Simulation summary

r²SCAN predicts that Cr4Ga (I4/m, tetragonal) has a volume of 12 Å³ per atom.
HSEsol gives a sheet of GaSe a theoretical band gap of 2.7 eV.